Simulation summary

| compound | space group | system | method | net p spin on the atom (in its PAW sphere) [electrons] |
|---|---|---|---|---|
| indium gallium zinc oxide InGaZnO₄ | P2/m | Fe at the Ga position (Fe_Ga), Ga and Zn ordered in rows, charge 0, spin 5/2, about Cs symmetry, nucleus: O with 1 Fe at 1.89 Å, 2 Zn at 1.97 Å and 1 Ga at 2.17 Å, 1.89 Å from the atom with the most spin | hybrid DFT (HSE06) | 0.139 |